r2SCAN meta-GGA predicts that a B2 AuZn(110) slab has an electron work function of 4.84 eV.

r2SCAN meta-GGA predicts that the (101) surface of HfMnSi (space group Pnma) has an electron work function of 3.76 eV.

r2SCAN meta-GGA gives a Fe<sub>3</sub>Ni(311) slab (space group No. 123) an electron work function of 4.18 eV.

r2SCAN meta-GGA gives a PbHf<sub>2</sub>O<sub>2</sub>(105) slab (space group No. 139) an electron work function of 4.19 eV.

r2SCAN meta-GGA gives the (101) surface of AgNiPd3Se4 (space group P21) (no spin) an electron work function of 5.23 eV.

r2SCAN meta-GGA predicts that the (101) surface of Ti3BC2 (space group Cmcm) has an electron work function of 4.22 eV.

r2SCAN meta-GGA predicts that a Nb<sub>3</sub>O(10-14) slab (space group No. 167) has an electron work function of 3.63 eV.

r2SCAN meta-GGA gives a BaNi<sub>2</sub>Ge(001) slab (space group No. 59) (non-spin-polarized) an electron work function of 1.59 eV.